A 2D slab of Sc₂Ge₂S₅ was studied in DFT-PBEsol, where its electron affinity equals 5.1 eV. monoclinic LiSbTe₂ [C2] was studied in MACE-MPA-0 (machine-learned potential), where its formation energy from the elements equals -0.4 eV per atom. tetragonal CaWO₄ [I4₁/amd] was studied in PET-MAD-S 1.6 (machine-learned potential), where its elastic constant C44 equals 26.86 GPa, its Voigt-Reuss-Hill Poisson ratio ν_VRH equals 0.331, its polycrystalline longitudinal elastic wave velocity v_l equals 4.768 km/s, its speed of sound (shear waves, polycrystal) equals 2.396 km/s and its θ_D from elastic constants equals 323.8 K. Measurements on CaWO4 (tetragonal, I41/a) find a Poisson's ratio of 0.293 (295 K, Hill average of single-crystal elastic constants), a longitudinal speed of sound of 4.697 km/s (293 K, Hill average of measured adiabatic single-crystal elastic constants), a transverse speed of sound of 2.472 km/s (293 K, Hill average of single-crystal elastic constants) and a Debye temperature of 349.1 K (293 K, from elastic constants, Hill average of measured adiabatic single-crystal elastic constants). Within DFT-PBE, trigonal ordered HgS₀.₅Se₀.₅ [P3m1] (remark: without LO-TO splitting) is found to have a highest optical phonon frequency at Γ of 226 1/cm. monoclinic Ga₃AlB₂P₆ [Cm] was studied in PET-MAD-S 1.6 (machine-learned potential), where its formation energy from the elements equals -0.4 eV per atom. cubic Te [Pm3̄m] (Pmma before structural optimization) was studied in r²SCAN+D3(BJ), where its D(E) averaged from about 0.4 eV below to about 0.4 eV above E_F equals 0.557 states/eV per atom and its energy difference ΔE with respect to the Pm3̄m phase equals -0.10 meV per atom. Within DFT-PBE, tetragonal RbLaGe₂O₆ [P4/mmm] (in the RbLaSn₂O₆ lattice) is found to have a D(E) averaged from about 0.2 eV below to about 0.2 eV above E_F of 0.102 states/eV per atom. Within LAK, trigonal Sn₃Se₄Te₂ [P3̄m1] is found to have a computed band gap of 0.0 eV. hexagonal ScGaO₃ [P6₃/mmc] (under biaxial strain of +1.2% in the (112̄0) plane) was studied in DFT (LDA), where its total energy per atom referenced to zero strain equals 3.000 meV per atom and its half-trace of the in-plane stress tensor (compression negative) equals 3.711 GPa. Within PET-MAD-S 1.6 (machine-learned potential), monoclinic Hf₂Ta₃C₅ [C2/m] is found to have a formation energy from the elements of -0.9 eV per atom. Within DFT (LDA), trigonal CdHgAsBr [P3m1] (remark: doubtful: it includes the strain energy of another functional's geometry) is found to have a formation energy from the elements of -0.3 eV per atom. tetragonal Li₂LuCl₅ [I4/m] (uniaxial ε_[110] = -2.25%, ε_⊥ = 0) was studied in DFT (LDA), where its total energy per atom referenced to zero strain equals 1.723 meV per atom and its uniaxial stress (tension positive) equals -1.011 GPa. Within r²SCAN+D3(BJ), tetragonal LiBGeO₄ [I4̄] (biaxially strained by +2.4% in the (001) plane, cell otherwise fixed) is found to have a total energy per atom referenced to zero strain of 7.333 meV per atom and a half-trace of the in-plane stress tensor (compression negative) of 4.720 GPa. rhombohedral ordered In₁.₅Al₀.₅O₃ [R3] (ordered R3 structure with 50% unlike-atom pairs) was studied in RPBE, where its computed band gap equals 1.7 eV. Within DFT (LDA), a 2D slab of CdTeMoO₆ (both in-plane lattice constants changed by +1%) is found to have a VBM depth below vacuum of 8.2 eV. Within PET-MAD-S 1.6 (machine-learned potential), trigonal In₄GaAlN₆ [P3m1] is found to have a formation energy from the elements of -0.4 eV per atom. monoclinic Li₂ScTaSe₄ [P2/m] was studied in PET-OMAD-S (machine-learned potential), where its bulk modulus equals 55 GPa. Within DFT (LDA), AuZr2 [I4/mmm] is found to have a lowest zone-centre optic mode frequency (negative when imaginary) of 94.78 1/cm. RbAgGeF6 [P3m1] (+1.6% uniaxial strain along [0001]) was studied in DFT-PBE, where its unit-cell parameter a equals 5.756 angstrom, its cell length c equals 5.438 angstrom, its D_calc equals 4.043 g/cm^3, its average distance from each atom to its closest neighbor equals 2.031 angstrom, its shortest bond length from Ge to its first coordination sphere equals 1.831 angstrom and its d_max from Ge to its first coordination shell equals 1.845 angstrom. Within DFT-PBEsol, tetragonal ordered Hf₀.₅Ti₀.₅N [P4/mmm] (-0.8% [110] uniaxial strain) is found to have a volume of 10 A^3/atom. Within GW (G₀W₀@PBE), h-BN-type MgO (pressurized to 16 GPa) is found to have a computed minimum direct band gap of 6.435 eV. Experimentally, MgO (Fm-3m) at ambient pressure has a band gap of 7.8 eV (direct). hexagonal ordered CaCl₁.₅Br₀.₅ [P6̄m2] was studied in DFT-PBE, where its electron effective mass m* equals 0.51 m_0. Within PET-OMat-S (machine-learned potential), rhombohedral La₃Ni₂ [R3̄] is found to have a bulk modulus of 43 GPa. monoclinic InGa₂As₃ [Pm] (ordered Pm structure with 44% unlike-atom pairs) was studied in PBE0, where its computed band gap equals 1.5 eV.